DFT results

* rhombohedral NiHfO3 (space group #148): r2SCAN largest spin moment on one atom 1.671 μB
* zinc-blende GaN, +3% biaxial strain in (001), no Poisson relaxation: GFN1-xTB (tight binding) energy relative to the unstrained cell 14.86 meV/atom, mean in-plane stress, positive in tension 5.743 GPa
* hexagonal ZrNbN2 (space group #187), biaxially strained by +0.5% in the (0001) plane: r2SCAN density of states within about 0.2 eV of the Fermi level 0.402 states/eV per atom, mean Fermi velocity 4.100 10⁵ m/s, energy relative to the unstrained cell 1.103 meV/atom, mean in-plane stress, positive in tension 3.104 GPa
* TiZrSe4, 2D slab, using the HfZrSe4 cell parameters: HSE06 (remark: doubtful: the step to a band edge, which was taken from another method's bands, may not hold here) theoretical band gap 0.8 eV